Simulation summary

When the bond-breaking step CH3OH* → CH2OH* + hydrogen adatom on ruthenium (10-15) with a preadsorbed CO density of 8.9 nm⁻² (periodic surface cell of 1.35 square nanometres) is calculated with r2SCAN+rVV10//rev-vdW-DF2 (remark: the same calculation in rev-vdW-DF2 missed its lab check on clean surfaces' barriers; the barrier may be too high, as the path starts above the reactants' lowest state; the layer rearranges into a higher form than its reference, and a lower one may exist; the search may have missed a lower arrangement of the layer), the activation barrier from the adsorbed reactant is 0.74 eV, the reverse activation barrier from the separately adsorbed products is 0.64 eV and the energy of the transition state less that on the clean surface, both relative to the gas is 0.32 eV.
We ran RPBE//rev-vdW-DF2 on the reaction Ni(dmap)2* → Ni(CH3N(CH3)CH2C(CH3)O)(dmap)* + H* on Al/Ni-terminated NiAl(110) precovered with 11.0 H per nm² (1.64 nm² cell, dmap: 1-dimethylamino-2-propoxide) (remark: the saddle has no imaginary mode on a rigid slab) and found that its activation barrier from the adsorbed reactant is 2.01 eV and its energy of the transition state less that on the clean surface, both relative to the gas is 0.53 eV.
When the reaction Ni(CH2CHCH2)(Cp)* → Ni(Cp)* + CH2CHCH2* on Ni-terminated δ-Ni2Si(100) (axes b < a < c) is calculated with RPBE//rev-vdW-DF2 (remark: an adsorbate's ring lies on the surface, and has nearly left its metal; the saddle is mainly another motion than the bond's breaking), the activation barrier from the adsorbed reactant is 0.14 eV.
We ran optB88-vdW//rev-vdW-DF2 on *SiCl2I2 → *SiClI2 + *Cl on Mo5Si3(110) (Si-terminated) (remark: the same calculation in rev-vdW-DF2 missed its lab check; DFT didn't follow the whole path) and found that its activation barrier from the adsorbed reactant is 0.02 eV and its energy of the transition state relative to the gas-phase reactant is -0.81 eV.